Crystal & Space group & System & Functional & Result \\
\hline
CuPt-ordered GaAlAs2 & R3m & -1.5% biaxial strain in the (0001) plane & DFT (r2SCAN) & elastic strain energy 5.803 meV atom⁻¹; avg. in-plane stress (+ = tension) -2.725 GPa \\
ordered In0.75Al0.25P0.75As0.25 & Amm2, #38 & +2.4% biaxial strain in the (010) plane & DFT (r2SCAN) & elastic strain energy 12.32 meV atom⁻¹; avg. in-plane stress (+ = tension) 3.220 GPa \\
GeSi5N8 & F-43m & -1.6% uniaxial strain along [111] & PET-OMat-S (machine-learned potential) & elastic strain energy 4.723 meV atom⁻¹; applied uniaxial stress (σ > 0 for tension) -10.91 GPa \\
CdPb2I6 & P-31m, #162 & -2.25% biaxial strain in the (0001) plane, other dimensions held & r²SCAN+D3(BJ) & elastic strain energy 5.585 meV atom⁻¹; avg. in-plane stress (+ = tension) -1.014 GPa \\